Computed values

| formula | symmetry | theory | remark | bandgap pressure coefficient αP [meV/GPa] | calculated ∂Eg/∂(ln V) [eV] | calculated direct-gap volume deformation potential aV [eV] | d ln M/d ln V | inverse volume compressibility [GPa] |
|---|---|---|---|---|---|---|---|---|
| EuDy2S4 (europium dysprosium sulfide) | Pnma | DFT-r2SCAN | 4f levels left out; 4f moments left out | -25.9 | 1.52 | 1.52 | 0.04 | 58.6 |